{"compound": "one excess Ca atom in hydrogenated a-SiCN at 21 at.% H", "system": "net charge 0, mean of the cells", "method": "DD-PBE0 on r2SCAN geometries", "remark": "not checked against measurements; the glass is a bond-switching model; the guest binds to a flaw of the glass in some cells; may be too low, as a lower state was found", "E_m for migration 10 Å away from the lowest-energy site [eV]": 3.20}
{"compound": "excess Cu atom in a SiC:H dielectric with 42% H", "system": "net charge +1, mean of the cells", "method": "r2SCAN+rVV10 on r2SCAN geometries", "remark": "not checked against measurements; the glass is a bond-switching model", "E_m for migration 10 Å away from the lowest-energy site [eV]": 1.41}